Simulation summary

Crystal & Space group & Functional & Remark & Electronic thermal conductivity LσT at 300 K (Wiedemann–Franz) [W/mK] & B/G & Longitudinal sound velocity [km/s] & Shear wave velocity [km/s] & Average elastic wave velocity vm [km/s] & ΘD [K] & Amorphous limit of the lattice thermal conductivity [W/mK] \\
\hline
tetragonal CaRhGe3 & #107 & DFT (r2SCAN) & metallic, and in good metals electrons carry most of the heat & 23 & 2.83 & 4.70 & 2.30 & 2.59 & 287 & 0.72 \\
Nb4Mo3Ru & Pmmm & DFT (r2SCAN) & metallic, and in good metals electrons carry most of the heat & 84 & 2.45 & 6.10 & 3.14 & 3.51 & 411 & 1.1 \\